orthorhombic Pt3PdSi2 (space group Amm2, No. 38), biaxial ε∥ = +2%, (010) plane / r²SCAN / near-Fermi-level density of states (DOS, window half-width ≈ 0.4 eV): 0.183 states/eV per atom / E_strain: 4.407 meV/atom / average in-plane stress (tensile positive): 2.065 GPa